compound	case	functional	remark	Ti solute magnetic moment [μB]
Ti at the Σ5 (001) twist grain boundary in fcc Cu	substituting for Cu, 3.13 solute atoms per nm²	r²SCAN	the functionals differ on the solute's moment	0.55